Formula	Symmetry	System	Functional	E_strain [meV atom⁻¹]	Mean in-plane stress σ_∥ (positive = tensile) [GPa]
BaSb2O6	P-31m	-1.2% biaxial strain in the (0001) plane	PBE	3.534	-2.950